Simulation summary

MgTe(10-10) covered by ZrS$_2$(0001); r2SCAN+rVV10 with HSE06 band edges; barrier height for holes going from ZrS$_2$ to MgTe: -0.763 eV; barrier height for electrons going from MgTe to ZrS$_2$: -2.20 eV
Au(110)/tetragonal GeO$_2$(110) interface, lattice match 2; r2SCAN+rVV10 (remark: this method failed a lab check: work of separation); work of interfacial separation: 1.06 J/m^2